DFT results

SCAN+rVV10 predicts that the neutral La vacancy (V_La) in LaPd6In (space group P4/mmm) (32-atom cell, from the pure elements) (remark: doubtful: it includes the strain energy of another functional's geometry) has a formation energy E_f of 5.80 eV. BLYP predicts that a neutral Hf self-interstitial (Hf_i) in Hf3Zr3NbN8 (space group R-3m) (30-atom cell, from the pure elements) (remark: doubtful: it includes the strain energy of another functional's geometry) has a formation energy E_f of -2.32 eV. DFT-LDA predicts that the neutral Zr vacancy (V_Zr) (next to 1 N) in Zr2Nb2CN (space group P4mm) (24-atom cell, from the pure elements) (remark: doubtful: it includes the strain energy of another functional's geometry) has a formation energy E_f of 3.15 eV. r2SCAN+D3(BJ) gives the neutral P vacancy (V_P) (site 3 of 3) in In7NP6 (space group Imm2) (28-atom cell, from the pure elements) a formation energy E_f of 2.45 eV.